DFT results

Calculations on a Cl<sub>Si</sub> center in silicon (charge +2, spin 1/2, about C2v symmetry, nucleus: Si with 4 Si at 2.35 to 2.37 Å, 3.54 Å from the atom with the most spin, mean of 4 alike) with r2SCAN on HSE06 geometries yield a net spin within the atom's Voronoi cell of 0.010 electrons.